DFT results

crystal & system & method & work function [eV] \\
\hline
GeS₄Sn & aluminum-for-germanium substitution (AlGe) in a sheet, 16.7% Al doping & DFT-PBEsol & 6.63 \\